First-principles data

When N on C's site with added H near the interface of SiO2 on 4H-SiC(11-20) (interface 1, 2.4 Å inside the 4H-SiC) is calculated with HSE06 hybrid DFT (remark: one site in one model; the passivant doesn't stay bonded at the defect; its depth differs with its charge; not checked against measurements), the binding energy (positive if bound) relative to interstitial H 6.8 Å into the 4H-SiC (Fermi level at the VBM of 4H-SiC) is 0.57 eV.

We ran RPBE//rev-vdW-DF2 on the reaction Ni(CH2CHCH2)2* + H* → Ni(CH2CHCH2)* + CH3CHCH2* on Si-terminated NiSi2(111) (remark: the saddle is only one stage's, and another may be higher; DFT didn't follow the whole path) and found that its reaction barrier referenced to the separately adsorbed reactants is 0.54 eV.

We ran r²SCAN + T-matrix and Boltzmann transport on substitutional S on the O site in alpha-Al2O3 (neutral point defects, number density 1·10²⁰ cm⁻³) (remark: this method missed its lab check) and found that its lattice thermal conductivity perpendicular to the c axis at 300 K is 33.1 W/(m K) and its lattice thermal conductivity along the c axis at 300 K is 34.5 W/(m K).

When B2 CuPd [Pm-3m] (single-crystalline, (111) top surface, in-plane current with I ⟂ [10-1], specularity parameter p = 0 at all surfaces) is calculated with r²SCAN + a Boltzmann size-effect model (remark: not checked against measurements; its bulk resistivity comes from a calculation that missed its lab check), the line resistivity at 295 K (5 nm CD, aspect ratio 1) is 21.5 μΩ-cm, the line resistivity at 295 K (10 nm CD, aspect ratio 1) is 12.8 μΩ-cm and the line resistivity at 295 K (20 nm CD, aspect ratio 1) is 8.32 μΩ-cm.

We ran r2SCAN meta-GGA on the 20 O atoms (those within 4 Å of the defect) at an O vacancy holding one H (charge -1; as H on metal; the missing O was bonded to 3 Ga; nearest metals Ga at 1.4 Å, Zn at 2.0 Å, Ga at 2.3 Å, Zn at 3.0 Å and Ga at 3.2 Å) in amorphous In-Ga-Zn oxide (In:Ga:Zn = 1:2:1) (remark: not checked against measurements; a learned potential made the glass; metals trap two of the electrons, and in HSE06 such forms are almost never as stable as charge +1; without the cell's charged background, about 0.2 eV higher per unit of positive charge) and found that its mean initial-state O 1s core-level shift (CLS) in binding energy vs. the same atoms without the defect is 0.02 eV.

When gaseous NO (name: nitric oxide) is calculated with CCSD(T)//ωB97X-D3(BJ) (remark: not checked against measurements), the vertical IP is 9.54 eV, the IP_ad is 9.21 eV and the first VDE of the corresponding monoanion is 0.36 eV.

When an In atom (neighbours O at 2.06, 2.13, 2.16, 2.32 and 2.34 Å; nearest metal Zn at 2.98 Å; 2.13 Å from the defect) at an O vacancy (charge +1; the missing O was bonded to 2 In, 1 Ga and 1 Zn; nearest metals Ga at 1.9 Å, In at 2.1 Å, Zn at 2.5 Å, In at 2.7 Å and Ga at 3.0 Å) in a-InGaZnO (In:Ga:Zn = 1:1:2) is calculated with LAK on r²SCAN geometries (remark: not checked against measurements; a learned potential made the glass; the isotropic part lacks core polarization; this form is never the stable one in HSE06), the isotropic part of the ¹¹⁵In hyperfine tensor is 694 MHz, the ¹¹⁵In hyperfine coupling tensor principal component (smallest in magnitude) is 662 MHz, the intermediate-magnitude principal value of the ¹¹⁵In hyperfine tensor is 665 MHz and the ¹¹⁵In hyperfine coupling tensor principal component (largest in magnitude) is 754 MHz.

We ran r²SCAN+rVV10 on a Cl atom (bonded to Zr, and to Hf of the surface; Cl-Zr 2.57 Å, Cl-surface Hf 2.62 Å) of intact adsorbed ZrCl4 on a-HfO2 (6.7 OH/nm²) (at a coverage of 0.84/nm²) (remark: one small patch, and a learned potential made the glass; a bond of the surface opens) and found that its vertical position with respect to the top non-H surface atom prior to adsorption is -0.7 Å.

When a freestanding 1.15 nm (111) film of Ta [Im-3m] (12 ML thick) is calculated with RPBE on rescaled r²SCAN geometries (remark: not checked against measurements), the formation energy per atom relative to the parent bulk crystal at 0 K is 0.516 eV atom⁻¹ and the excess energy per unit nominal surface area at 0 K is 2.57 J m-2.

When Sb on Ti's site in Pb2ZrTiO6 [R3m] is calculated with r2SCAN meta-GGA (remark: this charge state isn't settled), the Q_Bader(Sb), q = +1 is 3.15 e and the Q_Bader(Sb), q = -1 is 2.07 e.

When MoOBr2 adsorbed on the (110) facet of Mo3Si with Si as the terminating layer is calculated with RPBE//rev-vdW-DF2 (remark: the same calculation in rev-vdW-DF2 missed its lab check), the energy of adsorption (negative = exothermic) is -2.37 eV and the E_f (vs. Mo(s), HBr(g), H2O(g), H2(g)) is -1.96 eV.

When gaseous Ge(dmamp) (name: (1-dimethylamino-2-methyl-2-propoxo)germanium) is calculated with binary-encounter-Bethe (BEB) theory on Hartree-Fock orbitals with an ωB97M-V threshold (remark: not checked against measurements), the 50 eV total electron ionisation (EI) cross-section is 21.5 Å², the 70 eV total electron ionisation (EI) cross-section is 22.7 Å², the 100 eV total electron ionisation (EI) cross-section is 22.0 Å², the 200 eV total electron ionisation (EI) cross-section is 17.4 Å², the 500 eV total electron ionisation (EI) cross-section is 10.2 Å² and the 1000 eV total electron ionisation (EI) cross-section is 6.18 Å².

We ran B2GP-PLYP-D3(BJ)//ωB97X-D3(BJ) on the gas-phase ion-pair formation e⁻ + MoO2Cl(OiPr) → MoOCl(OiPr)⁺ + O⁻ + e⁻ (remark: not checked against measurements) and found that its reaction threshold energy from thermochemistry at 0 K is 13.01 eV.

When the wet-chemical oxidation of the germanium–silicon bond in GeH2(SiH3)–SiH3 (SiGe cluster model) by aqueous peracetic acid (extra explicit H2O: 3, etchant: 1 mol/L, mechanism: one-step oxidation) is calculated with PBE0-D3(BJ)/SMD//B3LYP-D4 (remark: this method missed its lab check; the change with temperature is unreliable; ωB97M-V's barriers for Ge and SiGe are far above those from measured etch rates), the log10 of the Eyring rate constant per bond (s⁻¹) at 80 °C and 1 M etchant is -3.2.

When an isolated neutral Sr–Ru atom pair (lowest state found, E_int/V_nn, with V_nn the nuclear repulsion energy) is calculated with scalar-relativistic r²SCAN (remark: not checked against measurements; the basis may hold a barely bound electron too tightly), the ratio of the interatomic potential to the unscreened nuclear Coulomb repulsion at 0.4 Å is 0.0807.

We ran HSE06 on r²SCAN geometries on a Zn atom (bonded to 5 O; to 4 O without the defect; 3.35 Å from the defect) at interstitial H (charge -1; as H on metal; nearest metals In at 1.9 Å, Ga at 2.0 Å, Zn at 2.6 Å, Ga at 3.1 Å and Zn at 3.4 Å) in amorphous InGaZnO4 (remark: such values missed their lab check; a learned potential made the glass; usually not the lowest form at this charge) and found that its ⁶⁷Zn NMR quadrupolar coupling parameter C_Q is -29.1 MHz.